Computed values

Formula & Symmetry & Functional & Relative contribution of polar optical phonons to electron scattering in the pure crystal at 600 K [%] & AMSET n-type PF_best/PF_worst at 600 K and the optimal doping for the best axis & Maximum n-type power factor along the best axis at 600 K (AMSET) [μW/(cm K²)] & n-type electrical conductivity from AMSET at a carrier density of 10¹⁹ cm⁻³ and T = 600 K [S/cm] & Electron mobility at n = 10¹⁹ cm⁻³ and 600 K (AMSET) [cm²/(V s)] \\
\hline
PdBr$_{2}$ (palladium dibromide) & Pnma & AMSET without the carriers' screening of phonons (r2SCAN's bands fitted to HSE06's, with spin-orbit coupling) & 89 & 8.0 & 28.1 & 34 & 21 \\